[r²SCAN with HSE06 band edges] half-Heusler PtSbSc, C dopant on a Sb site (C_{Sb}): (0/-1) defect level above the top of the valence band = 0.02 eV, (0/-1) defect level below the bottom of the conduction band = 0.92 eV
[r²SCAN with HSE06 band edges] ordered Sr₀.₂₅Ca₀.₇₅O (space group Pm3̄m), antisite Sr on the Ca sublattice (Sr_{Ca}), defect formation energy minimized over growth conditions: E_form (EF at midgap) = 0.03 eV
[r²SCAN] La₃O₄Se₃Sr (space group Amm2), (013) face, 2 O termination above Se: electron work function = 4.2 eV
[r²SCAN] CaO₅Sn₂ (space group P1̄), (001) face, O termination above O and Ca, from the bulk band edges: valence band maximum below the vacuum level = 7.2 eV
[r²SCAN+rVV10] BiLa₂Pd₂ (space group P4/mbm), (110) face, a half layer of Bi termination above La: isotropic part of the surface stress tensor (positive for tension) = 0.9 N/m
[HSE] CuHo₃S₇Si (space group P6₃), (101̄0) face, S termination above S and Ho, from the bulk band edges (remark: 4f levels left out): valence band maximum below the vacuum level = 6.3 eV
[HSE] BeTe₄Zn₃ (space group I4̄2m), (110) face, Te termination above 2 Zn, from the bulk band edges: valence band maximum below the vacuum level = 5.6 eV
[r²SCAN with HSE06 band edges] neodymium(III) iodate (space group P2₁/c), Nd vacancy (V_{Nd}) (remark: further charges may be stable): number of unpaired electrons outside 4f shells in charge state +3 = 0.00, number of unpaired electrons outside 4f shells in charge state +1 = 2, number of unpaired electrons outside 4f shells in charge state -3 = 0.00
[r²SCAN] BaO₁₁V₆ (space group P6₃/mmc): E_form = -2.8 eV per atom
[HSE] zinc orthosilicate (space group I4̄2d), P dopant on a Si site (P_{Si}): (+1/0) defect level above the top of the valence band = 4.67 eV, (+1/0) defect level below the bottom of the conduction band = 0.06 eV
[r²SCAN] La₃NbO₇ (space group Cmcm), neutral Nb vacancy (V_{Nb}), at the Nb-rich extreme: formation energy E_f = 15.2 eV
[HSE] wurtzite GaN (space group P63mc), S on N's site next to a vacancy of N: (+2/+1) defect level above the top of the valence band = 2.38 eV, (+2/+1) defect level below the bottom of the conduction band = 0.82 eV, (+1/0) defect level above the top of the valence band = 2.51 eV, (+1/0) defect level below the bottom of the conduction band = 0.69 eV